First-principles data

## CaNbVO6 (Cm)
rSCAN results
remark: doubtful: it includes the strain energy of another functional's geometry
formation energy from the elements: -2.90 eV/atom

## Au$_{2}$Mg$_{2}$Y (I4/mmm, no. 139)
DFT-LDA results
lowest zone-centre optic mode frequency (negative when imaginary): 72.76 1/cm

## SrAgBr6 (P-1)
HSE results
theoretical band gap: 0.00 eV

## ordered Zn$_{0.25}$Mg$_{0.75}$Se$_{0.25}$S$_{0.75}$ (Pmm2, no. 25)
r²SCAN+D4 results
highest Γ-point phonon frequency of the simulation cell: 361.1 1/cm

## Ag$_{3}$Br$_{4}$Cs (Pm$\bar{3}$m, no. 221)
PET-OMAD-S (machine-learned potential) results
formation energy from the elements: -0.48 eV/atom

## Al$_{3}$As$_{4}$Ga$_{2}$InSb$_{2}$ (Cm, no. 8), +1.5% [100] uniaxial strain
r²SCAN results
remark: without LO-TO splitting
highest optical phonon frequency at Γ: 354 1/cm

## Cd$_{3}$HgSe$_{6}$Zn$_{2}$ (P3m1, no. 156)
Stillinger-Weber (force field) results
V/N: 26.0 Å³/atom

## Si$_{2}$Y$_{3}$ (R$\bar{3}$m, no. 166)
r²SCAN+D3(BJ) results
ρ$_{calc}$: 3.652 g/cm³
average nearest-neighbour interatomic distance: 2.820 Å
a: 4.155 Å
c lattice constant: 29.46 Å
mean Si-site bond distance (CN = 6): 2.866 Å